At the PBEsol level, Zn2Si2PAs3 in C2, monoclinic (ε_biax = +3% in the (001) plane, all other strains zero) (remark: doubtful) shows a mean electronic dielectric constant ε_∞ of 13.06 and a long-wavelength refractive index n_∞ averaged over polarisation directions of 3.615.